Simulation summary

orthorhombic Rb2CoO3 (space group Cmce), (1 1 0) facet, 7.8 Å film by HSE06 (remark: not the ground state; doubtful: the cells may be in different spin or electronic states, so their differences needn't come from the stated change) -> conduction band minimum below the vacuum level 3.0 eV
orthorhombic Pd8InGa2 (space group Immm), (0 0 1) facet, 18.2 Å film by r2SCAN+SOC (remark: doubtful: it includes the strain energy of another functional's geometry) -> surface formation energy 1.5 J/m2
TaAuAg (space group P4/nmm) by EAM (force field) -> lowest q = 0 optical phonon frequency ν_opt (minus sign if imaginary) 38.70 1/cm
tetragonal ScCoNiGe2 (space group I-4m2) by PET-OMat-S (machine-learned potential) -> formation energy per atom -0.5 eV atom⁻¹
monoclinic ScBr2I (space group C2/m), nanosheet, 2 layers by r2SCAN+D3(BJ) -> conduction band minimum below the vacuum level 4.2 eV
tetragonal CsRbTeCl4Br2 (space group I-4m2) by HSE06 -> Cs2TeCl4Br2–Rb2TeCl4Br2 mixing energy (I4/mmm endmembers as reference) 1.369 meV atom⁻¹
trigonal Ni6BSi2 (space group P31m), germanium substituting for silicon, 1 in 6 by PBEsol -> substitution energy E_sub 0.8 eV
orthorhombic KCuS (space group Pnma), iodine substituting for sulfur, 1 in 8 by HSE06 -> calculated largest E_g near the Fermi energy 1.512 eV, calculated HOMO-LUMO gap 0.778 eV, net spin magnetisation per cell 1 μ_B, largest local magnetic moment (spin contribution) 0.082 μ_B
orthorhombic Ca6Pd5Ag (space group Cmmm), (0 1 0) facet, 7.4 Å film by HSE06 (remark: doubtful) -> density of electronic states g(E) within roughly 0.2 eV on either side of the Fermi level 0.302 states/eV per atom
Sr2AgGa4Ge3 (space group C222) by LDA -> density of electronic states g(E) within roughly 0.4 eV on either side of the Fermi level 0.318 states/eV per atom
SrCuInSe3 (space group P21/m), (010) surface, 4.0 Å film by HISS+SOC -> ionisation energy 6.1 eV
rhombohedral KSnF3 (space group R-3), (10-11) facet, 21.4 Å film by HSE06 -> calculated lowest direct bandgap 4.686 eV
trigonal Ti3Pd4In2 (space group P-3m1), (10-10) facet, 15.4 Å film by MACE-MPA-0 (machine-learned potential) -> surface formation energy 1.4 J/m2
monoclinic Cu2NiSnO4 (space group P2/m), neutral nickel vacancy, 32-atom cell by HSE06 -> calculated largest E_g near the Fermi energy 0.942 eV, calculated HOMO-LUMO gap 0.000 eV, net spin magnetisation per cell 4 μ_B, largest local magnetic moment (spin contribution) 1.733 μ_B
rhombohedral SrNi2Ge (space group R-3m), (11-20) facet, 4.1 Å film by OFR2 -> E_vac − E_F 3.4 eV
monoclinic NiC2N2Se2 (space group C2/m) by rev-vdW-DF2 -> net magnetic moment μ 0.3 μ_B/atom
trigonal Y2Ag2Te3Se (space group P-3m1) by r2SCAN -> formation energy per atom -1.2 eV atom⁻¹
monoclinic ordered HgS0.6Se0.4 (space group C2), (1 0 0) facet, 18.9 Å film by HISS+SOC -> calculated E_g 1.3 eV
Mg2ZnHgSe4 (space group Cm) by PBEsol -> average electron effective mass 0.11 mₑ
tetragonal perovskite SrNbO3 (space group I4/mcm), (1 0 0) facet, 11.3 Å film by N12 -> density of electronic states g(E) within roughly 0.2 eV on either side of the Fermi level 0.368 states/eV per atom
orthorhombic RuIrO4 (space group Cmmm) by N12 -> density of electronic states g(E) within roughly 0.4 eV on either side of the Fermi level 0.523 states/eV per atom
monoclinic Ga3PAs2 (space group Cc), (0 1 0) facet, 17.8 Å film by PBEsol+D3(BJ) -> conduction band minimum below the vacuum level 4.2 eV
In3Se2 (space group Fdd2) by rev-vdW-DF2 -> density of electronic states g(E) within roughly 0.4 eV on either side of the Fermi level 0.249 states/eV per atom
monoclinic Pt2NiCuAl6 (space group Cm), (0 1 0) facet, 6.2 Å film by HSE06 -> E_vac − E_F 4.6 eV
Bi2Pd (space group Fm-3m), (110) surface, 9.5 Å film by LDA (remark: doubtful) -> density of electronic states g(E) within roughly 0.2 eV on either side of the Fermi level 0.546 states/eV per atom
Mg2NbPd3 (space group P4/mmm), (110) surface, 4.1 Å film by r2SCAN -> E_vac − E_F 4.1 eV
Ra2YMoO6 (space group Fm-3m) by r2SCAN -> formation energy per atom -3.0 eV atom⁻¹
tetragonal Ba2RuN2 (space group I4/mmm), lutetium substituting for barium, 1 in 10 by WC (remark: doubtful: it includes the strain energy of another functional's geometry) -> substitution energy E_sub -0.5 eV
trigonal MnRh3Ga2 (space group P-3m1), (11-20) facet, 6.3 Å film by r2SCAN -> density of electronic states g(E) within roughly 0.2 eV on either side of the Fermi level 0.519 states/eV per atom, spin polarisation of the electronic states near the Fermi level 25.77 %, largest local magnetic moment (spin contribution) 4.128 μ_B
rhombohedral USOCl2 (space group R3m) by HSE06+D3(BJ) (remark: doubtful: the cell and its end members may not have kept one structure) -> UO2Cl2–US2Cl2 mixing energy (R-3m endmembers as reference) 21.17 meV atom⁻¹
monoclinic Al2TaNbO8 (space group Cm), neutral aluminum vacancy (site 1 of 2), 36-atom cell by LDA -> net spin magnetisation per cell 1.067 μ_B, largest local magnetic moment (spin contribution) 0.485 μ_B
Sn4Ge5Si7 (space group Cm) by LDA -> density of electronic states g(E) within roughly 0.4 eV on either side of the Fermi level 0.086 states/eV per atom